DFT results

- otherwise clean Si(001)-2×1, reaction GeH2* → Ge* + H2(g) (elimination from an adsorbed fragment; the group's H leaves with one of its own H atoms) bridging neighbouring atoms of two dimers in one row (Si and Si), 2.36 nm² cell: RPBE//r²SCAN+rVV10 (remark: not checked against measurements; a state with two lone dangling bonds may have a lower, spin-polarized form) reaction energy with products at infinite separation 0.36 eV, reaction energy, final state = products on the surface before desorption 1.02 eV